Simulation summary

orthorhombic MgHf2O5 in Cmcm, no. 63, native oxygen interstitial
functional: r2SCAN with HSE06 band edges
number of unpaired spins in charge state +2: 0.00
number of unpaired spins in charge state +1: 1
number of unpaired spins in charge state 0: 0.00
number of unpaired spins in charge state -1: 1
number of unpaired spins in charge state -2: 0.00

(001)-oriented tetragonal Sc6MgIn surface in P4/mmm, no. 123, terminated by ScIn over 2 Sc and, on the other side, terminated by 2 Sc over ScMg
functional: DFT (r2SCAN)
avg. surface energy γ_s: 1.20 J/m^2
mean tensile surface stress τ (in-plane average): 0.9 N/m